Calculated properties

## Ca6Pd2Sn (space group Immm, no. 71)
r2SCAN results
number of electrons outside the atoms per formula unit: 0.85